Q: What does r²SCAN give for C-doped Σ5 (210)[001] symmetric tilt grain boundary of bcc W (solute concentration at the boundary of 1 atom/0.90 nm²) (remark: not checked against measurements)?
A: The ΔE_seg,FS from interstitial bulk W, minimum-energy site on either fracture surface, negative if bound is -3.40 eV.